First-principles data

r²SCAN ΔSCF on r²SCAN+rVV10 geometries predicts that a C atom (in C3H8N; bonded to 2 H, N and C) of reacted Hf(NEtMe)4 (split into C9H24HfN3 (on Mo and O) and C3H8N (on Mo)) on Mo(110)-(2×1) with 0.5 ML of O in threefold hollow sites (coverage 0.55 per nm²) (remark: not checked against measurements; other products may be lower) has a core-level C 1s binding-energy shift (relative to C bonded to 2 H, N and C in gaseous Hf(NEtMe)4, after adding the adsorbate-free surface's work function) of -0.55 eV, an initial-state part of the C 1s shift (relative to C bonded to 2 H, N and C in gaseous Hf(NEtMe)4, after adding the adsorbate-free surface's work function) of 1.64 eV and a final-state (screening) part of the C 1s shift (relative to C bonded to 2 H, N and C in gaseous Hf(NEtMe)4, after adding the adsorbate-free surface's work function) of -2.19 eV.
r²SCAN+rVV10 on rev-vdW-DF2 geometries gives an ordered monolayer of the silanetriol C12H28O3Si (O-H* + R-Si(OH)3 → O-Si(OH)2R* + H2O, R = dodecyl) on α-quartz SiO2(10-10) with 7.6 vicinal silanols per nm² (3.82 molecules per nm², 1 per cell) (remark: this kind of calculation missed its lab check; such changes were mostly too negative; the silanes aren't cross-linked) a change in work function after coating, taken as the vacuum-level step with band bending neglected of -0.18 eV.
r²SCAN + one-dimensional multiphonon theory with HSE06 coupling gives Sn-site Cr in cassiterite (tin dioxide) (net spin 1 μB at charge +1 and 2 μB at charge 0) (remark: the spin is unsure; the carrier changes its orbital on the way; other routes probably dominate; such values missed their lab check badly, and real capture can be far faster) a σn(T = 300 K) for direct multiphonon capture of an electron at a defect of charge +1 of 3.8e-21 cm² and a direct non-radiative multiphonon capture cross-section for holes at room temperature, defect initially in charge state 0 of 1.9e-19 cm².
HISS predicts that C on Si's site next to interstitial Fe in diamond cubic Si in Fd-3m (net spin 3 μB at charge +1 and 2 μB at charge 0, in a metastable form at charge 0) (remark: the pair isn't bound at some charges; such barriers missed their lab check, and real ones can be far lower) has a Marcus-theory energy barrier to electron capture, initial charge +1 of 0.00 eV.
r2SCAN predicts that Sr-site Ir in cubic strontium titanate has a d_min(Ir–O), q = +5 of 1.71 Å, an Ir dopant offset from the lattice site at q = +5 of 0.93 Å, a d_min(Ir–O), q = +3 of 1.94 Å, an Ir dopant offset from the lattice site at q = +3 of 0.98 Å, a d_min(Ir–O), q = +2 of 1.94 Å and an Ir dopant offset from the lattice site at q = +2 of 1.04 Å.
r2SCAN gives Ba on Zn's site in wurtzite ZnO in P63mc (neutral) an on-site force constant of Ba along the softest direction of 10.8 eV/Å², an intermediate principal value of the onsite force-constant tensor Φii of the barium atom of 11.1 eV/Å² and a largest eigenvalue of the on-site force-constant matrix of Ba of 11.1 eV/Å².
BEEF-vdW on rescaled rev-vdW-DF2 geometries gives H in place of one Ni atom 2.0 Å below the ferromagnetic Ni(111) surface (H sits at the side of the vacancy, whose formation is included) (remark: the same calculation in rev-vdW-DF2 missed its lab check on pure metals) an E_f(H_Ni) with μ_H = ½ E(H2, g) and μ_Ni from ferromagnetic bulk Ni of 1.33 eV and a segregation energy E_seg with respect to the same type of site at a depth of 4.0 Å (negative if this site is favoured) of -0.20 eV.
r²SCAN+rVV10 predicts that t-phase Hf0.5Zr0.5O2 (space group P42/nmc) with 9.38 cation% Sc and 9.38 cation% V (stress-free, one quasi-random Hf13Zr13Sc3V3O64 cell) has an effective coordination number (ECN) of V of 4.0, a mean V bond length of 1.750 Å, an effective coordination number (ECN) of O of 2.9 and a mean O bond length of 2.058 Å.
PBEsol on HSE06 geometries gives Cd on Hf's site in monoclinic HfO2 in P21/c (charge -1, spin 1/2, about C1 symmetry, nucleus: Hf with 7 O at 2.08 to 2.16 Å, 2.08 Å from the atom with the most spin) (remark: this charge is never the stable one) a spin-up minus spin-down electron count in the atom's Voronoi cell of -0.012 electrons.
optB86b-vdW gives a parallel bilayer of H-WTe2 on GaS sliding from AbbA BcB to AbbA CaC stacking (sites lettered from the bottom, anions in capitals, strained to a common lattice) (remark: not checked against measurements) an in-plane lattice parameter a of 3.559 Å, a change in electrostatic potential difference across the slab (vacuum above minus vacuum below) of 64.4 mV and a switchable 2D polarization (half the absolute change in out-of-plane dipole moment per unit area) of 0.285 pC/m.
r2SCAN gives an O atom (bonded to 3 Ga; to 4 Ga without the defect; 3.62 Å from the defect) at interstitial H (charge +1; as a hydroxyl; nearest metals Ga at 2.5 Å, Ga at 2.6 Å, Ga at 2.6 Å, Ga at 2.7 Å and Ga at 3.3 Å) in amorphous oxide of Ga and Zn in the atomic ratio 5:1 (remark: not checked against measurements; a learned potential made the glass; includes a lasting rearrangement of the glass; without the cell's charged background, about 0.2 eV higher per unit of positive charge; with the core hole its sign may differ) an initial-state ΔBE(O 1s) vs. the O mean in the defect-free film of 0.74 eV and an initial-state O 1s core-level shift (CLS) from the same atom's binding energy in the pristine structure of -0.10 eV.
r²SCAN+rVV10 predicts that a loss peak (mostly the O-H stretch of hydrogen-bonded OH bonded to Ga and In; the higher in wavenumber of 2 such) in the infrared difference spectrum (after less before, reacting groups only, field normal to the surface, 20 cm-1 line width) of the step O-SiH2(NEt2)* + H2O → O-SiH2(OH)* + HNEt2 (earlier: SiH2(NEt2)2 binds at O-H and loses NEt2 as HNEt2) on amorphous InGaZnO4 surface model (OH coverage = 6.9 nm⁻²) (1.2 nm² cell) (remark: such values missed their lab check in r2SCAN+rVV10; one small patch, and a learned potential made the glass; the product may have lower forms) has a harm. freq. of 3412 cm⁻¹.
r²SCAN+rVV10 predicts that a single Rh adatom on the Zn(0001) surface has an adatom–Zn bond length (shortest) at the lowest-barrier diffusion transition state of 2.36 Å, a zTS − z_top(clean) for the lowest-barrier hop of 1.58 Å, a net Bader charge at the saddle point of the lowest-energy hopping path of -0.50 e and a magnitude of the adatom's Hirshfeld spin moment at the transition state of the lowest-barrier hop of 0.00 Bohr magnetons.
r2SCAN gives an interstitial Cl atom in hafnium carbide in Fm-3m (most stable site, Cl takes a site of C and pushes that atom out, Cl next to 6 Hf and 2 C, host C displaced off the lattice sites, Cl taken from HCl with release of H2) (remark: not checked against measurements) a dissolution energy neglecting zero-point vibrations of 5.16 eV and a solution energy E_sol including zero-point energy of 5.17 eV.
PBEsol gives a single Cu adatom on the Al(111) surface (remark: the same calculation in r2SCAN+rVV10 missed its lab check on barriers) a lowest hopping diffusion barrier of 0.025 eV.
LAK on r²SCAN geometries gives MgZnO2:F (Pmc2₁, No. 26) with F substituting for 1.56% of the O (6.6×10²⁰ cm⁻³) (ordered alloy, periodic array of neutral dopants, site beside 2 Mg and 2 Zn, at the undoped r2SCAN lattice, site symmetry m, no spin-orbit coupling) (remark: the same calculation in HSE06 missed its lab check; another form is close in energy, and other methods may prefer it) an electron optical effective mass along a from the rigid bands of the pristine host at equal carrier density of 0.432 m₀, a m*_opt along b (rigid-band model of the undoped host at the same electron density) of 0.449 m₀ and a Drude effective mass in the c direction of the dopant-free host with the same number of electrons in rigid bands of 0.442 m₀.